{"compound": "Sn6Zn3La2", "space_group": "Cmcm, #63", "method": "DFT (r2SCAN)", "resistivity times mean free path along worst axis [×10⁻¹⁶ Ω m²]": 109}
{"compound": "TlPdCe", "space_group": "P-62m, #189", "method": "DFT (r2SCAN)", "resistivity times mean free path along worst axis [×10⁻¹⁶ Ω m²]": 31.8}
{"compound": "Rh4Ru5", "space_group": "I4/mmm, #139", "method": "DFT (r2SCAN)", "resistivity times mean free path along worst axis [×10⁻¹⁶ Ω m²]": 7.31}
{"compound": "Sn2Ir2La", "space_group": "P21/m, #11", "method": "DFT (r2SCAN)", "resistivity times mean free path along worst axis [×10⁻¹⁶ Ω m²]": 47.9}
{"compound": "Au4MgBa2Si3", "space_group": "P-4m2, #115", "method": "DFT (r2SCAN)", "resistivity times mean free path along worst axis [×10⁻¹⁶ Ω m²]": 24.5}
{"compound": "Rh4Mg2Si3", "space_group": "Cmce, #64", "method": "DFT (r2SCAN)", "resistivity times mean free path along worst axis [×10⁻¹⁶ Ω m²]": 26.9}
{"compound": "Al2Pd9Sr", "space_group": "I41/amd, #141", "method": "DFT (r2SCAN)", "resistivity times mean free path along worst axis [×10⁻¹⁶ Ω m²]": 18.5}
{"compound": "Pt9ZrSc2", "space_group": "P4/mmm, #123", "method": "DFT (r2SCAN)", "resistivity times mean free path along worst axis [×10⁻¹⁶ Ω m²]": 15.9}
{"compound": "Ce6O5N", "space_group": "C2/m, #12", "method": "DFT (r2SCAN)", "resistivity times mean free path along worst axis [×10⁻¹⁶ Ω m²]": 23.3}
{"compound": "CrMo2", "space_group": "P-3m1, #164", "method": "DFT (r2SCAN)", "resistivity times mean free path along worst axis [×10⁻¹⁶ Ω m²]": 14.0}
{"compound": "Ir2RhCr", "space_group": "Ama2, #40", "method": "DFT (r2SCAN)", "resistivity times mean free path along worst axis [×10⁻¹⁶ Ω m²]": 15.8}
{"compound": "D022 Ni3Ta", "method": "DFT (r2SCAN)", "resistivity times mean free path along worst axis [×10⁻¹⁶ Ω m²]": 14.7}